Calculated properties

CaAlO(BO3) [Ccc2]
functional: DFT-r2SCAN
rms displacement along one axis at 298 K (Ca): 0.088 Å
rms displacement along one axis at 298 K (Al): 0.079 Å
rms displacement along one axis at 298 K (B): 0.088 Å
rms displacement along one axis at 298 K (O): 0.102 Å

lithium copper pyrophosphate [C2/c]
functional: DFT-r2SCAN
rms displacement along one axis at 298 K (Li): 0.115 Å
rms displacement along one axis at 298 K (Cu): 0.101 Å
rms displacement along one axis at 298 K (P): 0.083 Å
rms displacement along one axis at 298 K (O): 0.112 Å

CuAl5Se8 [P-42m]
functional: DFT-r2SCAN
rms displacement along one axis at 298 K (Cu): 0.136 Å
rms displacement along one axis at 298 K (Al): 0.098 Å
rms displacement along one axis at 298 K (Se): 0.099 Å